Compound & Space group & System & Functional & Remark & Result \\
\hline
Ge2STe & Cm & - & PBEsol & doubtful & longest distance from Te to its first shell of neighbours 3.118 Å \\
Cu2SnTe3 & Imm2 & at 3 GPa & r2SCAN & - & longest distance from Te to its first shell of neighbours 2.824 Å; change in volume -5.038 % \\
ZnCdTe₂ & No. 25 & +2% isotropic strain within the (001) plane & HSE06 & - & longest distance from Te to its first shell of neighbours 2.836 Å; strain normal to the (001) plane -2.373 % \\
ThTeF₂ & No. 59 & [001] axis strained uniaxially by -2.4% & HSE06 & - & longest distance from Te to its first shell of neighbours 3.737 Å; mean transverse strain 0.791 % \\
TeO₂ & No. 5 & -3% isotropic strain within the (100) plane & r2SCAN & - & longest distance from Te to its first shell of neighbours 1.966 Å; strain normal to the (100) plane 4.231 % \\
Cd₄SeTe₃ & No. 6 & -1% isotropic strain within the (001) plane & HSE06 & - & longest distance from Te to its first shell of neighbours 2.861 Å; strain normal to the (001) plane 1.002 % \\
arsenopyrite-type FeAsTe & - & [010] axis strained uniaxially by -3% & HSE06 & - & longest distance from Te to its first shell of neighbours 2.648 Å; mean transverse strain 0.408 % \\